At the HSE06 level, Ba on Hf's site next to a vacancy of O in monoclinic HfO2 in P21/c (charge +1, spin 1/2, on the O site with 3 Hf at a mean 2.08 Å, about C1 symmetry, nucleus: Hf with 7 O at 2.05 to 2.19 Å, 2.07 Å from the atom with the most spin) (remark: this charge is never the stable one; the isotropic part lacks core polarization) shows a principal component of A(¹⁷⁷Hf) with the smallest absolute value of -24.2 MHz, a ¹⁷⁷Hf HFC principal value Aii (second largest in magnitude) of -25.8 MHz and a principal component of A(¹⁷⁷Hf) with the largest absolute value of -26.6 MHz.